With scalar-relativistic MP2, we obtain for an isolated neutral Rb–Ta atom pair (pair energy minus the sum of the isolated-atom energies, lowest state found) (remark: not checked against measurements; lacks spin-orbit coupling, which matters here; less sure, as one determinant describes the pair poorly) an energy relative to the separated atoms at R = 2 Å of 4.190 eV and an energy relative to the separated atoms at R = 2.2 Å of 2.062 eV.

Calculations on an O atom (bonded to 1 In, 1 Ga and 1 Zn at 1.83 to 2.12 Å) in amorphous In-Ga-Zn-O (In:Ga:Zn = 1:3:6) (undefected host, quenched structure no. 2) with HSE06 on r2SCAN geometries (remark: such values missed their lab check; a learned potential made the glass) yield a C_Q(¹⁷O) of 4.25 MHz.

Calculations on the transfer of one O atom from adsorbed CH<sub>3</sub>NC(CH<sub>3</sub>)(O)NCH<sub>3</sub> to the Ru(10-11) surface to leave adsorbed Me-amd (Me-amd: N,N'-dimethylacetamidinate) with harmonic transition-state theory on r2SCAN+rVV10//rev-vdW-DF2 (remark: the same calculation in rev-vdW-DF2 missed its lab check on barriers) yield a lg(k<sub>fwd</sub>/s⁻¹) at 200 °C of 8.7, a lg(k<sub>fwd</sub>/s⁻¹) at 300 °C of 9.5, a lg(k<sub>fwd</sub>/s⁻¹) at 400 °C of 10.1 and a 300 °C reverse rate constant per site at unit coverages, log10(k/s⁻¹) of -2.3.

Calculations on the gas-phase reaction ZrI3 → ZrI2 + I with a collision-limit estimate on PBE0-D3(BJ) (remark: not checked against measurements; a ground state's spin is unsure) yield a log10 of the upper limit to the high-pressure-limit rate constant (s⁻¹) at 200 °C of -22.5, a log10 of the upper limit to the high-pressure-limit rate constant (s⁻¹) at 300 °C of -15.6 and a log10 of the upper limit to the high-pressure-limit rate constant (s⁻¹) at 400 °C of -10.7.

Calculations on interstitial Ag in bixbyite In2O3 in Ia-3 with DD-RSH-CAM (remark: a lower state may be missing; less sure for a partly filled d or f shell; the carriers may be the host's own; a charge may not be stable; the host's gap may be too wide; this method missed its lab check) yield an E(+3/+2) - E<sub>VBM</sub> of 0.90 eV and an E<sub>CBM</sub> - E(+3/+2) of 2.78 eV.

Calculations on O-deficient site (V_O) with 2 H added, close to the a-Al<sub>2</sub>O<sub>3</sub>/a-SiO<sub>2</sub> interface (in the amorphous Al<sub>2</sub>O<sub>3</sub>, 0.6 Å away from interface 1) with r2SCAN (remark: one site in one model; includes a wider rearrangement of the stack; the same calculation in HSE06 missed its lab check) yield a trap energy E<sub>T</sub> − E<sub>V</sub> for the +2/0 transition, with respect to the a-Al<sub>2</sub>O<sub>3</sub> valence band of 2.13 eV.

Calculations on tricarbonyl(trimethylenemethane)ruthenium adsorbed on a full inhibitor layer of acetylacetone (enol) (bound by Hacac → C5H7O2* + ½ H2; 3.4 per nm²) on pristine TiN(100) (1.78 nm² periodic slab, gas held at 10 Pa) with transition-state theory on rev-vdW-DF2//r2SCAN+rVV10 (remark: not checked against measurements; its electronic state is in doubt; with estimated vibrations) yield a log10(equilibrium coverage) of the molecularly adsorbed species at 250 °C, as a fraction of sites and with reactions neglected of -10.8.

With PBEsol, we obtain for BaTiO<sub>3</sub> perovskite with 1 Ca on Ti sites and 1 oxygen vacancy per 8 f.u. (most stable configuration found, fully relaxed, P1 symmetry, pseudocubic a ≤ b ≤ c, clamped single-domain values at 0 K) (remark: the same calculation in r2SCAN+rVV10 missed its lab check; a lower form of the perovskite cell exists; a very soft mode makes the permittivity uncertain along one axis; functionals give different space groups; the cell is polar, so this may be a frozen ferroelectric's response) a mean static relative permittivity of 114, a zero-frequency relative permittivity along a of 292, a static dielectric tensor component ε<sub>bb</sub> of 26.3 and a static dielectric constant along c of 23.0.